Simulation summary

Within optB88-vdW, LaIrRhO₆ (space group P312) (remark: not the ground state; doubtful: it includes the strain energy of another functional's geometry) is found to have an energy of mixing ΔE_mix (reference states: LaIr₂O₆ and LaRh₂O₆, both in space group P-31m) of -23.11 meV per atom.